crystal	space group	theory	result
Cu5Zn2Ga	I4/mmm	r²SCAN	elastic shear modulus 42.7 GPa; Young modulus 116 GPa; Poisson's ratio σ 0.36; calculated density 8.75 g/cm³; inverse volume compressibility 141 GPa; Ranganathan–Ostoja-Starzewski anisotropy index 5.5
BaMg6In6	Immm	r²SCAN	R(450 nm) 75 %; R(550 nm) 74 %; R(633 nm) 72 %; R(650 nm) 72 %
K2SrPbBr6	P21/c	r2SCAN+rVV10	energy above the ground-state hull 29 meV per atom; atomization energy per atom 3.40 eV/atom; calculated density 4.02 g/cm³; formation energy with SOC -1.793 eV/atom
K3Sc2SbTe6	C2/m	r2SCAN+rVV10	Bader volume averaged over K sites 22.3 Å³; Bader volume averaged over Sc sites 12.2 Å³; Bader volume averaged over Sb sites 24.5 Å³; Bader volume averaged over Te sites 46.8 Å³
CaZnVF6	P-31c	r2SCAN+U	first-order pressure coefficient of the electronic gap 23.8 meV/GPa; theoretical hydrostatic deformation potential of the gap (dE_g/dlnV) -1.88 eV; theoretical logarithmic volume derivative of the minimum direct bandgap -1.92 eV; normalized volume derivative of the magnetic moment, (V/M)(dM/dV) 0.01; inverse volume compressibility 78.9 GPa
La2Pd4GaAs3	P-4m2	r²SCAN	average La Bader charge 1.63 e; average Pd Bader charge -0.54 e; average Ga Bader charge 0.26 e; average As Bader charge -0.46 e
Ca2Au5Zn5	Pmmm	r²SCAN	plasma frequency 6.28 eV; r.m.s. Fermi speed 8.51 ×10⁵ m/s; electrical resistivity times electron MFP 11.6 ×10⁻¹⁶ Ω m²; smallest principal plasma frequency 5.40 eV; maximum plasma energy ħω_p 7.51 eV; product of resistivity and electron mean free path along the most favourable axis 8.69 ×10⁻¹⁶ Ω m²
SrZnAs2O7	P21/c	r²SCAN	electron DOS mass mde 0.44 m0; electron effective density of states (Nc) at 300 K 7.4e+18 cm⁻³; splitting between the lowest and second-lowest conduction bands 0.81 eV; valence-band hole effective mass 14 m0; density of states effective mass of holes 10 m0; effective valence band density of states (300 K) 8.1e+20 cm⁻³
TaNiPt2	Pmmn	r²SCAN	elastic stiffness C11 440 GPa; elastic stiffness C12 156 GPa; elastic stiffness C13 216 GPa; elastic stiffness C22 490 GPa; elastic stiffness C23 171 GPa; elastic stiffness C33 423 GPa
Ag2Au6Sb	C2/m	r²SCAN	n(Ag 4d) per atom summed over filled states 9.9; mean energy of the filled silver 4d states measured from the Fermi level -4.52 eV; n(Au 5d) per atom summed over filled states 9.8; mean energy of the filled gold 5d states measured from the Fermi level -4.30 eV; n(Sb 5s) per atom summed over filled states 1.9; mean energy of the filled antimony 5s states measured from the Fermi level -9.29 eV
Ruddlesden-Popper Sr3Cr2O7	I4/mmm	HSE06	largest sphere-integrated Cr moment magnitude 1.66 μB
CaGaAl	Pnma	r²SCAN	worst-axis resistivity scaling figure of merit ρ0 × λ 56.4 ×10⁻¹⁶ Ω m²